DFT results

| Compound | Symmetry | Functional | Distance to the next valence band [eV] |
|---|---|---|---|
| NaSb<sub>3</sub>F<sub>10</sub> | P6<sub>3</sub> | r2SCAN | 0.00 |
| Li<sub>6</sub>FeH<sub>8</sub> | Fm-3m | r2SCAN | 0.08 |